ωB97M-V/SMD//B3LYP-D4 gives the reaction of HF with Si(OH)2F–OSi(OH)3 (model compound for SiO2) that cleaves the Si–O linkage in aqueous solution (1 further explicit water, etchant at 1 mol/L, associative path) (remark: this method missed its lab check) a free energy of the Si–O bond-breaking transition state TS4 relative to the isolated reactants at 25 °C of 32.5 kJ mol⁻¹ and a G_rel of the product complex (25 °C, reference: infinitely separated reactants) of 11.7 kJ mol⁻¹.